| Compound | Symmetry | System | Method | Result |
|---|---|---|---|---|
| Co4Pd3Ni | Amm2 | -1% biaxial strain in the (001) plane | PET-OMat-S (machine-learned potential) | E(ε) − E(0) 2.376 meV per atom; average of the two in-plane principal stresses (tension taken as positive) -3.015 GPa |
| zincblende AlAs | F-43m | -2% uniaxial strain along [111] | MACE-MPA-0 (machine-learned potential) | E(ε) − E(0) 3.602 meV per atom; longitudinal stress in uniaxial tension (+) or compression (−) -2.446 GPa |
| ScInSi2O7 | C2 | +1% uniaxial strain along [010] | DFT-LDA | E(ε) − E(0) 0.429 meV per atom; longitudinal stress in uniaxial tension (+) or compression (−) 1.177 GPa |
| Li3Te4TaO12 | P1 | -2.25% biaxial strain in the (001) plane | SevenNet-0 (machine-learned potential) | E(ε) − E(0) 1.764 meV per atom; average of the two in-plane principal stresses (tension taken as positive) -0.893 GPa |
| TaNbO5 | Pm | +1% biaxial strain in the (001) plane | DFT (PBEsol) | E(ε) − E(0) 3.641 meV per atom; average of the two in-plane principal stresses (tension taken as positive) 4.573 GPa |
| AgInPCl | P3m1 | +4.5% biaxial strain in the (10-10) plane | revPBE | E(ε) − E(0) 21.50 meV per atom; average of the two in-plane principal stresses (tension taken as positive) 2.330 GPa |
| Ni6GaSn | P-6m2 | +3.6% biaxial strain in the (0001) plane, other dimensions held | DFT-LDA | E(ε) − E(0) 38.72 meV per atom; average of the two in-plane principal stresses (tension taken as positive) 14.03 GPa |
| HfTi3Si4 | Pm | +0.5% biaxial strain in the (001) plane | PET-OMat-S (machine-learned potential) | E(ε) − E(0) 0.644 meV per atom; average of the two in-plane principal stresses (tension taken as positive) 1.321 GPa |